Those unreacted N-H bonds that were held in place (10 per cell) around the step N-H* + Hf(NEtMe)4 → N-Hf(NEtMe)3* + HNEtMe on (101)-oriented alpha-cristobalite SiO2 with 4.9 surface NH2 sites per nm² (slab model with a cell area of 1.6 nm²) was studied in finite-field PBEsol (remark: not checked against measurements; one of several forms of this termination; each bond is taken as a local mode), where its total IR intensity of their stretching modes before the reaction step (electric field normal to the surface) equals 41 km/mol. Those unreacted O-H bonds that were held in place (3 per cell) around the step O-H* + HfCl4 → O-HfCl3* + HCl on amorphous Al2O3 with 7.2 OH per nm² (1.1 nm² cell) was studied in finite-field PBEsol (remark: not checked against measurements; one small patch, and a learned potential made the glass; other bonds also changed, which the equation doesn't show; the product may have lower forms; each bond is taken as a local mode), where its total integrated IR intensity of their stretching bands after the step (out-of-plane polarization) equals 54 km/mol. Those unreacted Si-H bonds that were held in place (14 per cell) around the step Cl* + H* → HCl(g) (with both atoms from the first of two neighbouring top atoms that aren't dimerised (SiH-Cl and SiH-H); each site atom also has an outer H) on otherwise H-passivated Si(001)-(2×1) surface (slab model with a cell area of 2.4 nm²) was studied in finite-field PBEsol (remark: not checked against measurements; each bond is taken as a local mode), where its total IR intensity of their stretching modes before the reaction step (electric field normal to the surface) equals 167 km/mol.